Cd₃MgS₄ (R3m)
functional: TASK
electron effective mass: 0.25 electron masses

2H-tungsten(IV) sulfide (P6₃/mmc), applied [112̄0]–[11̄00] shear of +3.6%
functional: GFN1-xTB (tight binding)
remark: doubtful
electron effective mass: 0.99 electron masses

InYF₆ (R3̄)
functional: DFT-PBEsol
electron effective mass: 0.66 electron masses

AlGa₄AgSe₈ (P4̄2m)
functional: DFT (r2SCAN)
electron effective mass: 0.17 electron masses

Al5P2AsSb2 (Imm2), at 3 GPa
functional: TASK
electron effective mass: 0.50 electron masses

rubidium monouranate (Rb₂UO₄) (Cmmm)
functional: DFT-PBEsol
remark: doubtful
electron effective mass: 6.29 electron masses

tellurium(I) iodide (TeI) (P1̄)
functional: DFT (LDA)
electron effective mass: 0.27 electron masses

Ga₄InP₂As₃ (Imm2), ε_[010] = -3%, uniaxial
functional: DFT-PBEsol
electron effective mass: 0.05 electron masses

scheelite lutetium orthoniobate, +0.8% biaxial strain parallel to (001)
functional: hybrid DFT (HSE06)
electron effective mass: 2.11 electron masses

diniobium pentoxide (Nb₂O₅) (P1̄), at a pressure of 4 GPa
functional: rev-vdW-DF2
electron effective mass: 0.96 electron masses
measured: Nb2O5 (phase not stated) at ambient pressure: electron mass = 3 m_e (density-of-states)

LuYH₂O₂S₂ (Pm), +2.4% biaxial strain parallel to (001)
functional: DFT (r2SCAN)
electron effective mass: 1.37 electron masses

In3GaAl3P7 (R3m), +2% biaxial strain in the (0001) plane, other dimensions held
functional: DFT-PBEsol
electron effective mass: 0.12 electron masses

GaAl₅Sb₅As (P1)
functional: r²SCAN+D4+SOC
electron effective mass: 0.18 electron masses

Zn₃HgSe₄ (P4̄m2)
functional: DFT (r2SCAN)
electron effective mass: 0.09 electron masses

NaLiNb2S4 (P-3m1)
functional: mBEEF
electron effective mass: 0.64 electron masses

KAu2P (I-42d), +1.5% biaxial strain in the (001) plane, other dimensions held
functional: MGGAC
electron effective mass: 0.19 electron masses

AsFCl₂ (Cm), at a pressure of 1 GPa
functional: rev-vdW-DF2
electron effective mass: 0.81 electron masses

ZnCdPb₂Se₄ (Pm)
functional: hybrid DFT (HSE06)
electron effective mass: 0.50 electron masses

GaInBa₂O₅ (Cm), (001) biaxial strain, ε∥ = +1%, ε⊥ = 0
functional: SG4
electron effective mass: 0.31 electron masses

CdGeAl₂O₅ (P3m1)
functional: rev-vdW-DF2
electron effective mass: 0.39 electron masses

AuMgRbTe₂ (I4̄m2)
functional: TM
electron effective mass: 0.14 electron masses

brannerite-type zinc metavanadate, ε_[001] = +2%, uniaxial
functional: vdW-DF-cx
remark: doubtful
electron effective mass: 1.86 electron masses

CdLa2MnO6 (R-3)
functional: rVV10
electron effective mass: 1.60 electron masses

ZnLiNaS₂ (P3m1), +0.75% biaxial strain parallel to (0001)
functional: TASK
electron effective mass: 0.29 electron masses

C₄H₆O₂Te₂ (P1̄)
functional: r²SCAN+D4
remark: doubtful
electron effective mass: 2.22 electron masses

Cs2CdGeTe4 (I-42m)
functional: hybrid DFT (HSE06)
electron effective mass: 0.44 electron masses

Cd₃Mg₃S₄Se₂ (P3m1), +3% biaxial strain parallel to (0001)
functional: hybrid DFT (HSE06)
electron effective mass: 0.20 electron masses

KAl2TaO6 (R-3)
functional: DFT (r2SCAN)
electron effective mass: 1.36 electron masses

CsLiTlBi (R3m)
functional: DFT (LDA)
remark: doubtful: the gap is so narrow that the bands may be inverted
electron effective mass: 0.24 electron masses

Al5As4Sb (I-4), +2.25% uniaxial strain along [001]
functional: hybrid DFT (HSE06)
electron effective mass: 0.32 electron masses

InSH (Pm), ε_[001] = +2%, uniaxial
functional: r²SCAN+D3(BJ)
electron effective mass: 0.32 electron masses

Al₂In₂STe₃ (P3m1)
functional: N12
electron effective mass: 0.18 electron masses